Simulation summary

formula; space group; case; theory; result
HfV3In2C2; P3m1, no. 156; -; PET-OMAD-S (machine-learned potential); lowest optical phonon frequency at Γ (imaginary shown as negative) 65.81 cm^-1
FeIr4Ni2Pd; Pm, no. 6; -; SevenNet-0 (machine-learned potential); lowest optical phonon frequency at Γ (imaginary shown as negative) 46.88 cm^-1
orthorhombic antiperovskite Ba3GeO; -; under +2.4% shear between [001] and [100]; r2SCAN meta-GGA; "average nearest-neighbor distance 2.852 Å; minimum distance from O to its nearest neighbors 2.714 Å; longest O bond length in the first coordination shell 2.775 Å"
Mg4IrAuIn2; P-6m2, no. 187; -; HSE06 hybrid DFT; volume per atom 20.0 Å^3/atom